According to r2SCAN, the HfNi2B2(112) surface (space group No. 139) (NSP calculation) has a workfunction of 4.57 eV.